crystal & case & functional & remark & energy of the heaped or upright form less the flat-lying form [eV] \\
\hline
cluster of 5 zinc atoms on a silanized, (101)-oriented α-cristobalite SiO$_2$ substrate with 2.4 trimethylsilyloxy and 2.4 OH groups per square nanometre & unreacted with the surface & r2SCAN+rVV10 & this method missed its lab check; an atom lies within the surface; the flat form may be barely stable, or a saddle; the flat form isn't level & -0.75 \\
4-atom Al cluster on β-Si$_3$N$_4$(10$\bar{1}$0) with 4.5 NH$_2$ and 4.5 NH per nm² & unreacted with the surface & HSE06+D3(BJ)//r2SCAN+rVV10 & the same calculation in r2SCAN+rVV10 missed its lab check; may include a change of the surface itself & 0.53 \\
antimony cluster containing 5 atoms, supported on rhodium(111) & unreacted with the surface & RPBE & the same calculation in r2SCAN+rVV10 missed its lab check & 2.71 \\
6-atom Co cluster on the hydroxylated m-HfO$_2$ ($\bar{1}$11) surface, with terminal and bridging OH coverages of 2.3 and 2.3 nm⁻² & unreacted with the surface & DFT-PBEsol & the same calculation in r2SCAN+rVV10 missed its lab check; rests on an intact structure that is metastable against reacting with the surface & -0.63 \\
tin cluster containing 6 atoms, supported on iridium(111) & unreacted with the surface & RPBE & the same calculation in r2SCAN+rVV10 missed its lab check; a larger cell may hold a lower, longer shape & 1.75 \\
a 3-atom Sb cluster on hydroxylated α-Al2O3(0001), with 15.3 bridging OH per nm² & unreacted with the surface & r2SCAN+rVV10 & this method missed its lab check; the flat form isn't level & 0.52 \\
Fe4 adsorbed on single-layer 1T-HfS$_2$ & unreacted with the surface & DFT-PBEsol & the same calculation in r2SCAN+rVV10 missed its lab check & 1.62 \\
6-atom Sb cluster on H-covered Si(100)-(2×1), each dimer atom bearing one H & unreacted with the surface & HSE06+D3(BJ)//r2SCAN+rVV10 & the same calculation in r2SCAN+rVV10 missed its lab check; rests on an intact structure that is metastable against reacting with the surface; the flat form isn't level & -2.48 \\